Computed values

- trigonal zirconium(IV) selenide [#164]: vdW-DF-cx B_0 40 GPa
- orthorhombic Al₈P₃As₅ [#38]: GFN1-xTB (tight binding) B_0 69 GPa
- NaCl-type yttrium monoarsenide: DFT-PBEsol B_0 83 GPa
- palladium: PET-MAD-S 1.6 (machine-learned potential) B_0 174 GPa [measured: bulk modulus 180.8 GPa (fcc)]
- Tl2CrMnCl6 [P4/mmm]: PET-OMat-S (machine-learned potential) B_0 36 GPa
- monoclinic In₄Al₄NP₇ [#8]: GFN1-xTB (tight binding) B_0 68 GPa
- hexagonal HfLiGa [#187]: PET-OMAD-S (machine-learned potential) B_0 83 GPa
- YScN2 [P4/mmm]: PET-MAD-S 1.6 (machine-learned potential) B_0 162 GPa
- trigonal SbPbPO₆ [#149]: MACE-MPA-0 (machine-learned potential) B_0 107 GPa
- tetragonal Zr₂N₂O [#139]: SevenNet-0 (machine-learned potential) B_0 132 GPa
- hexagonal AlNbC₂ [#187]: DFT-PBEsol B_0 207 GPa
- hexagonal Na₂AgSn [#194]: MACE-MPA-0 (machine-learned potential) B_0 29 GPa
- orthorhombic Ga₇N₂P₃As₂ [#44]: GFN1-xTB (tight binding) B_0 70 GPa
- monoclinic In₂Ga₂AsSb₃ [#8]: PET-OMat-S+D3(BJ) (machine-learned potential) B_0 48 GPa
- tetragonal MgInCH [#123]: DFT-PBEsol B_0 100 GPa
- cubic Ba₂TiRuO₆ [#225]: DFT-PBEsol B_0 182 GPa